DFT results

compound & system & theory & remark & stable defect charge at EF − EV = 0, with EV that of a-In3GaZn2O8 [e] & stable charge q with the Fermi energy at the amorphous In3GaZn2O8 conduction-band edge [e] \\
\hline
an O vacancy with 2 N in place of 2 O beside it near the interface of amorphous HfO2 on amorphous In3GaZn2O8 & 0.1 Å into the amorphous HfO2 from interface 1 & r²SCAN & one site in one model; shallow levels aren't counted; the defect moves or rebonds away from this site; includes a wider rearrangement of the stack & 4 & 0.00 \\